First-principles data

Q: What does SOGGA give for SrGaSiH (space group P3m1) (+2.4% biaxial strain parallel to (10-10), zero out-of-plane strain)?
A: The strain energy is 8.114 meV per atom and the ⟨σ_∥⟩ (tension positive) is 2.953 GPa.